DFT results

Au3Cd2 in P-3m1
functional: SevenNet-0 (machine-learned potential)
minimum optical phonon frequency ω_min at the Γ point (imaginary modes negative): 37.82 1/cm

MoRuSi in F-43m
functional: MACE-MPA-0 (machine-learned potential)
enthalpy of formation: -0.20 eV per atom

HfTi3O8 in C2/m
functional: LDA
enthalpy of formation: -3.73 eV per atom

Co3Mn in Pm-3m
functional: PBEsol
cell volume per atom: 10.1 A^3/atom

ScInNb2O8 in P2, +1.5% shear strain between [001] and [010]
functional: PBEsol
remark: doubtful
orientationally averaged effective hole mass (harmonic average): 2.453 mₑ

Al3In in I4/mmm, +2% biaxial strain in the (001) plane
functional: PET-OMat-S (machine-learned potential)
ΔE vs. the undeformed cell: 2.711 meV/atom
mean in-plane normal stress in the tension-positive convention: 1.164 GPa

Ba2HfO4 in I4/mmm
functional: HSE06@PBE
computed bandgap energy: 4.98 eV

Ti2CN in P4/mmm, +2% biaxial strain in the (001) plane
functional: LDA (VWN)
remark: doubtful: it includes the strain energy of another functional's geometry
ΔE vs. the undeformed cell: 28.32 meV/atom

Mo2CoNiSi2 in R-3m
functional: PBEsol
a-axis lattice constant: 3.974 angstrom
c-axis length: 18.70 angstrom
ρ: 7.120 g cm⁻³
⟨d_NN⟩: 2.373 angstrom

ST12 Ge, +2.4% uniaxial strain along [110]
functional: GFN1-xTB (tight binding)
ΔE vs. the undeformed cell: 3.609 meV/atom
σ (uniaxial, tension positive): 2.167 GPa

zinc-blende GaAs in F-43m
functional: PBE+D2
conduction-band effective mass: 0.04 mₑ
experiment: electron mass 0.07 m_e (300 K)

TiW in Cmmm
functional: EAM (force field)
remark: without LO-TO splitting
highest-frequency Γ mode without LO–TO splitting: 285 1/cm

InGa5P3As3 in Cm, -2.25% biaxial strain in the (001) plane
functional: PBEsol
conduction-band effective mass: 0.11 mₑ

CsLiSnN2 in P-4m2
functional: r2SCAN
remark: doubtful
orientationally averaged effective hole mass (harmonic average): 1.592 mₑ

Cd2SeTe in Cm, +2% biaxial strain in the (001) plane
functional: bond-order (force field)
ΔE vs. the undeformed cell: 5.958 meV/atom
mean in-plane normal stress in the tension-positive convention: 1.532 GPa

TaN in P63mc
functional: SCAN
remark: doubtful: it includes the strain energy of another functional's geometry
enthalpy of formation: -0.87 eV per atom
experiment: TaN (phase not stated): formation enthalpy -58.2 kcal/mol (298 K)

Ge2GaSbTe5 in R3m
functional: rev-vdW-DF2
enthalpy of formation: -0.12 eV per atom

CdZnS2 in P63mc, +2% biaxial strain in the (10-10) plane, other dimensions held
functional: PBEsol
orientationally averaged effective hole mass (harmonic average): 0.366 mₑ
ΔE vs. the undeformed cell: 7.552 meV/atom
mean in-plane normal stress in the tension-positive convention: 2.912 GPa

K2TaNbS6 in Pmm2
functional: MACE-MPA-0 (machine-learned potential)
minimum optical phonon frequency ω_min at the Γ point (imaginary modes negative): 21.86 1/cm

La2CdTiO6 in Fm-3m
functional: CHGNet 0.3.0 (machine-learned potential)
remark: without LO-TO splitting
highest-frequency Γ mode without LO–TO splitting: 827 1/cm

TaZr2C3 in I4/mmm
functional: PBEsol
density of states N(E) averaged over approximately E_F ± 0.2 eV: 0.239 states/eV per atom

Pd3Nb2Se8 in Pbam, +2% biaxial strain in the (001) plane, other dimensions held
functional: PBEsol
ΔE vs. the undeformed cell: 1.995 meV/atom
mean in-plane normal stress in the tension-positive convention: 0.780 GPa

Ag2Al3 in P-3m1, -1.5% uniaxial strain along [0001]
functional: PBE
cell volume per atom: 18.1 A^3/atom

SrNb2C2 in P2/m, -1% biaxial strain in the (010) plane
functional: PBEsol
cell volume per atom: 16.8 A^3/atom